Calculated properties

formula	system	functional	remark	work function of the uncoated surface [eV]
clean Co(0001)	ordered monolayer of the carboxylic acid C12H22O2 (R-COOH → RCOO* + ½ H2, R = undec-10-enyl), 4.76 molecules/nm², 1 per cell	optB88-vdW on rev-vdW-DF2 geometries	not checked against measurements; noisy by about 0.05 eV	5.24
bare Ir(111)	ordered monolayer of the thiol C11H22S (R-SH → RS* + ½ H2, R = undec-10-enyl), 5.24 molecules per nm², 1 per cell	r2SCAN+rVV10 on rev-vdW-DF2 geometries	not checked against measurements	5.64